According to PET-OMat-S (machine-learned potential), MnFePdNi [#25] has a formation energy per atom of -0.05 eV per atom.